{"formula": "B1 Ga2 Mn2 Y2", "sg": "C2/m, No. 12", "xc": "r²SCAN", "⟨d⟩ from the B site to its 2 NNs [angstrom]": 1.981}